DFT results

* HfCl4 on Ru(0001) precovered with 0.25 ML O in hcp sites, (2×2) cell, non-dissociative adsorption, θ = 0.99 nm⁻²: r²SCAN+rVV10 shortest interfacial Cl-Ru bond, adsorbate Cl to substrate Ru 2.49 Å, shortest interfacial Hf-O bond, adsorbate Hf to substrate O 2.01 Å, largest change in Hf–Cl bond distance upon adsorption 0.220 Å
* SiMe2Cl2 adsorbed on bare RuAl(110), non-dissociative adsorption, θ = 1.00 nm⁻²: rev-vdW-DF2 (remark: at best metastable, as a reacted form is lower in r2SCAN+rVV10) shortest interfacial Cl-Ru bond, adsorbate Cl to substrate Ru 2.62 Å